Calculated properties

Formula, Space group, System, observed, Theory, Remark, Result
NbTe4, P4/mcc, -0.75% biaxial strain in the (100) plane, -, PBEsol, -, "energy relative to the unstrained cell 0.573 meV/atom; mean in-plane stress, positive in tension -0.604 GPa"
SrHOCl, "P3m1, no. 156", -, -, HSE06, -, formation energy -2.21 eV per atom
WGaP, "C2, no. 5", (001)-plane biaxial strain: +3%, -, r2SCAN, -, volume 15.0 Å³ per atom
TaRuN, "P4/nmm, no. 129", -, -, MACE-MPA-0 (machine-learned potential), doubtful: it relaxed to a cell whose proportions differ from the given one's by over 8%, formation energy -0.63 eV per atom
Zr3CuAs, Cmcm, -, -, r2SCAN, doubtful: it relaxed to a cell whose proportions differ from the given one's by over 8%, computed band gap 0.00 eV
PbI4, "I-42m, no. 121", -, -, PBEsol+D3, -, computed band gap 0.49 eV
Ga7AlSe8, P3m1, -, -, optB88-vdW, doubtful: it includes the strain energy of another functional's geometry, formation energy -0.60 eV per atom
Gd2BiO2, I4/mmm, +1.5% shear strain between [001] and [100], -, HSE06, -, computed band gap 0.00 eV
PbO, Fm-3m, -, PbO (phase not stated): bulk modulus = 23.1 GPa, PBEsol, -, bulk modulus 96 GPa
LiMn3O6, "C2/m, no. 12", -, -, TASK, -, largest spin moment on one atom 3.865 μB
Pr2ZrO2, I4/mmm, -, -, PBEsol, -, elastic Debye temperature 234.7 K
Sc4AlSiNO8, "P2_1/c, no. 14", -, -, PBEsol, -, computed band gap 3.65 eV